Computed values

formula & space group & case & method & remark & ω$_{max}$(Γ) [cm⁻¹] \\
\hline
Fe$_{4}$Y$_{2}$Si$_{3}$Ge & Amm2 & under biaxial strain of +1.2% in the (001) plane & PET-OMat-S (machine-learned potential) & without LO-TO splitting & 409 \\
ScSF & P4/nmm & - & r2SCAN & without LO-TO splitting & 391 \\
tantalum molybdenum silicide Ta$_{2}$MoSi$_{6}$ & C222 & - & PET-OMat-S (machine-learned potential) & without LO-TO splitting & 415 \\
lead tin mercury selenide Pb$_{2}$Sn$_{3}$HgSe$_{6}$ & Cm & - & PBEsol & without LO-TO splitting & 149 \\